First-principles data

## Mg4MnTaN6 (magnesium manganese tantalum nitride) (space group Fdd2, No. 43), (010) facet, slab: large
DFT (r2SCAN) results
Cl adsorption energy (r2SCAN): -0.19 eV

## Co18Ge17B (space group Cm), (010) surface, slab: large
DFT (r2SCAN) results
Cl adsorption energy (r2SCAN): -1.57 eV
r2SCAN Ead(OH): -1.73 eV
r2SCAN adsorption energy of Cl relative to that of OH: 0.16 eV

## Mg-Cu-Al compound Mg3Cu2Al (space group Fd-3m, No. 227), (111) facet, slab: large
DFT (r2SCAN) results
Cl adsorption energy (r2SCAN): -2.06 eV
r2SCAN Ead(OH): -1.90 eV
r2SCAN adsorption energy of Cl relative to that of OH: -0.17 eV

## Mg8Bi7 (space group P-3m1), (0001) surface, slab: large
DFT (r2SCAN) results
Cl adsorption energy (r2SCAN): -1.16 eV

## (010) Co3SiN4 surface (space group Pmn2_1, No. 31), slab: large
DFT (r2SCAN) results
Cl adsorption energy (r2SCAN): -0.99 eV